DFT results

HSE06-D3(BJ)//r2SCAN+rVV10 run on non-crystalline SiO2 with 4.1 surface OH groups per square nanometer, bis(tert-butylimido)bis(dimethylamido)molybdenum adsorbed on a full inhibitor layer of trimethoxy(propyl)silane (bound by Si(nPr)(OMe)3 + H* → SiC5H13O2* + CH4O; 2.8 per nm²), 1.45 nm² cell (remark: not checked against measurements; one patch of a glass that a learned potential made; the slab has a lower form) finished: adsorption energy for molecular (undissociated) adsorption, negative if favourable = -0.81 eV
DFT-r2SCAN run on amorphous InGaZnO4 (cooled at 3 K/ps), O atom (bonded to 1 In, 1 Ga and 2 Zn; to 1 In, 1 Ga and 1 Zn without the defect; 2.81 Å from the defect) at interstitial H (charge -1; as a hydroxyl; nearest metals Ga at 2.4 Å, Zn at 2.6 Å, Ga at 2.6 Å, In at 2.7 Å and In at 2.9 Å) (remark: such values missed their lab check; a learned potential made the glass; metals trap two of the electrons, and in HSE06 such forms are almost never as stable as charge +1; includes a lasting rearrangement of the glass) finished: electric quadrupole coupling constant C_Q of the O-17 nucleus = 6.06 MHz, asymmetry η_Q of the quadrupole coupling tensor = 0.27
DFT-r2SCAN run on m-hafnium(IV) oxide, P_O defect, on the O site with 3 Hf neighbours at a mean 2.08 Å, net spin 0 μB at charge +1 and 1 μB at charge 0 (remark: it has rearranged away from the named sites; one charge is never the lowest (negative U)) finished: ΔQ (+1/0) = 5.33 amu^½ Å, maximum ionic displacement between the +1 and 0 charge states = 0.58 angstrom
PBEsol ΔSCF on r2SCAN+rVV10 geometries run on bare Mo(110), surface Mo atom (bonded to 10 Mo, and to 2 C of the adsorbate; 0.1 Å above the adsorbate-free surface's top heavy atom) beside reacted tricarbonyl(2,3-dimethylbutadiene)ruthenium (split into C8H10O2Ru (on Mo) and CO (on Mo)), coverage 0.89 per nm² (remark: its lab check passed, but had no case like this; other products may be lower) finished: Mo 3d5/2 core-level binding energy (CLBE, Fermi-level reference, aligned to one measured peak) = 227.64 eV, E_B(Mo 3d5/2) − E_B(substrate Mo 3d5/2) = -0.26 eV